Calculated properties

ScPt2In (P4/mmm) / r2SCAN meta-GGA / enthalpy of formation: -0.99 eV per atom
ZrVAl2 (P4/mmm) / DFT (PBEsol) / enthalpy of formation: -0.26 eV per atom
Cu2InBTe4 (I-4) / r2SCAN meta-GGA / enthalpy of formation: -0.10 eV per atom
MgScPdNi (F-43m) / PET-OMat-S (machine-learned potential) / enthalpy of formation: -0.57 eV per atom
BaSnSr (F-43m) / RPA@r2SCAN / enthalpy of formation: -0.68 eV per atom
Ge2Mo3V3 (R32) / MACE-MPA-0 (machine-learned potential) / enthalpy of formation: -0.28 eV per atom
CHf3N3Zr (Pmmm) / DFT (PBEsol) / enthalpy of formation: -1.78 eV per atom
Br6InSeTl (I-4) / r2SCAN+rVV10 (remark: doubtful: it includes the strain energy of another functional's geometry) / enthalpy of formation: -0.69 eV per atom
titanium tritelluride (TiTe3) (Cmcm) / rev-vdW-DF2 (remark: doubtful: it includes the strain energy of another functional's geometry) / enthalpy of formation: -0.50 eV per atom
C7Ge4Si (P3m1) / HSE06 hybrid DFT / enthalpy of formation: 0.86 eV per atom
SnGe6Pb (R3m) / r2SCAN meta-GGA / enthalpy of formation: 0.15 eV per atom
AgKTe (P-6m2) / PET-OMAD-S (machine-learned potential) / enthalpy of formation: -0.58 eV per atom